DFT results

| Crystal | Space group | Method | Lowest optical phonon at the zone centre (negative if imaginary) [cm⁻¹] |
|---|---|---|---|
| ZrSi3CGe3 | Pmm2 | MACE-MPA-0 (machine-learned potential) | 60.67 |